Simulation summary

HISS run on Ti4Ir2Co (R-3m), (0001) surface, 13.8 Å film finished: net magnetic moment μ = 0.15 μB per atom
rVV10 run on ZrVSe4 (P2/m), sheet, 2 layers finished: net magnetic moment μ = 0.18 μB per atom
LDA run on (111)-oriented Pd3V surface (Pm-3m), thickness t = 4.4 Å finished: net magnetic moment μ = 0.38 μB per atom
LDA run on (100)-oriented Co3Ni8 surface (C2/m), thickness t = 11.3 Å finished: net magnetic moment μ = 0.94 μB per atom
r²SCAN run on ordered Ta1.5Nb0.5MnRu3 (I4mm) finished: net magnetic moment μ = 0.77 μB per atom
r²SCAN run on (110)-oriented BiNiO4 surface (I4_1md), thickness t = 4.7 Å finished: net magnetic moment μ = 0.17 μB per atom
r²SCAN run on Co5Pt6Ni (Immm) finished: net magnetic moment μ = 1.11 μB per atom
r²SCAN run on (110)-oriented CuMn4Ti5 surface (P4/mmm), thickness t = 6.3 Å (remark: doubtful) finished: net magnetic moment μ = 0.55 μB per atom
r²SCAN run on (010)-oriented Ni2Pt surface (C2/m), thickness t = 7.3 Å finished: net magnetic moment μ = 0.71 μB per atom
HSE06 run on Y2CoZn (P4/mmm) finished: net magnetic moment μ = 0.18 μB per atom
B3PW91 run on europium hydride chloride (P4/nmm) finished: net magnetic moment μ = 2.33 μB per atom
r²SCAN run on AsC2Cr4Ge (P-6m2) finished: net magnetic moment μ = 0.69 μB per atom
LDA run on CsKMnCl4Br2 (I-4m2) finished: net magnetic moment μ = 0.33 μB per atom
r²SCAN run on D03 Mg3Pr finished: net magnetic moment μ = 0.62 μB per atom
HSE06 run on BiIr2O6 (P-31m) (remark: not the ground state) finished: net magnetic moment μ = 0.32 μB per atom
TASK run on KRhF6 (R-3m), (11-20) surface, 7.5 Å film finished: net magnetic moment μ = 0.25 μB per atom
LDA run on (10-10)-oriented LaN2V surface (P3_121), thickness t = 6.4 Å finished: net magnetic moment μ = 0.17 μB per atom
HSE06 run on CoFe6NiPt2 (P4mm) finished: net magnetic moment μ = 2.22 μB per atom
BLYP run on U2N2Te (I4/mmm) finished: net magnetic moment μ = 0.80 μB per atom
LDA run on RhCo (I41/amd), (100) surface, 5.4 Å film finished: net magnetic moment μ = 1.08 μB per atom
PBEsol+SOC run on (100)-oriented uranium oxide selenide surface (P4/nmm), thickness t = 5.7 Å finished: net magnetic moment μ = 0.55 μB per atom
PBEsol+U run on FeWO4Cl (P4/nmm) (remark: not the ground state) finished: net magnetic moment μ = 0.71 μB per atom
vdW-DF2 run on HfVS2Se2 (Pm), sheet, 2 layers finished: net magnetic moment μ = 0.18 μB per atom
mBEEF run on ordered Sr0.5Ca0.5RuPb2O6 (P-1) finished: net magnetic moment μ = 0.20 μB per atom
r2SCAN+D3(BJ) run on nickel phosphorus triselenide (R-3) (remark: not the ground state) finished: net magnetic moment μ = 0.40 μB per atom
LDA+U run on (010)-oriented F4MnZn surface (P2_1/c), thickness t = 7.2 Å (remark: not the ground state) finished: net magnetic moment μ = 0.83 μB per atom
PBEsol run on (110)-oriented Fe2MnNi2Pd surface (P4/mmm), thickness t = 3.7 Å finished: net magnetic moment μ = 1.92 μB per atom
r²SCAN run on (111)-oriented dicesium uranium hexabromide surface (Fm-3m), thickness t = 6.4 Å finished: net magnetic moment μ = 0.22 μB per atom
HSE06 run on AgAuCoSn2 (P3m1) finished: net magnetic moment μ = 0.22 μB per atom
r2SCAN+SOC run on Zr2CrZn (P4/mmm), (110) surface, 9.2 Å film finished: net magnetic moment μ = 0.45 μB per atom
vdW-DF-cx+SOC run on Fe3Co4, (001) film, about 10 Å thick ({100} on the underlying cubic axes), with Pd for the outermost Co finished: net magnetic moment μ = 1.78 μB per atom
r²SCAN run on Co7Cu (Imm2) finished: net magnetic moment μ = 1.57 μB per atom